Crystal	Symmetry	System	Functional	Remark	Result
BiAg$_2$NaBr$_3$Cl$_3$	P1	-	r2SCAN+rVV10	doubtful: it includes the strain energy of another functional's geometry	energy of mixing from NaAg2BiBr6 and NaAg2BiCl6 in the R3 structure 3.887 meV/atom
GaAlBiSb	Cc	+4.5% shear strain between [001] and [010]	DFT-PBEsol	-	energy relative to the unstrained cell 5.306 meV/atom; shear stress 1.265 GPa
SnGaV$_4$C$_2$	P-6m2	-	DFT-PBEsol	-	lowest optical phonon at the zone centre (negative if imaginary) 85.02 cm⁻¹
ordered Zr$_{1.5}$Ti$_{1.5}$Te$_2$	Amm2	-	BEEF-vdW	-	energy of formation -0.6 eV/atom
Sn$_2$AuPd$_2$	P3m1	-	DFT-r2SCAN	-	phonon-limited resistivity at 300 K 29 μΩ cm
ordered Ba$_{0.5}$Ca$_{0.5}$Se	P4/mmm	-	DFT-PBEsol	-	transverse speed of sound in a polycrystal 2.416 km/s; elastic Debye temperature 254.6 K
SnSi$_5$	Imm2	-	GFN1-xTB (tight binding)	-	volume 23 Å³/atom
ordered NbSe$_{0.75}$S$_{1.25}$	Cm	-	r2SCAN+D3(BJ)	-	density 5.223 g/cm³; mean distance to the nearest neighbour 2.502 Å; lattice constant a 11.81 Å; lattice constant b 6.824 Å; lattice constant c 6.064 Å; β of the conventional cell 90.70 °
LiK$_3$Rb$_2$O$_2$Te	Pmm2	-	r2SCAN+D4	doubtful	hole mass (harmonic mean over directions) 2.585 m_e
ZnCd$_2$Se$_2$Te	I-4m2	-	DFT-PBEsol	-	lowest optical phonon at the zone centre (negative if imaginary) 34.40 cm⁻¹
langasite-type Ca$_3$Al$_3$Si$_2$NbO$_{14}$	-	-	DFT-PBEsol	doubtful	mean electron mass 2.53 m_e
L10 GaTi	-	-	MS-PBEl	doubtful: it includes the strain energy of another functional's geometry	energy of formation -0.5 eV/atom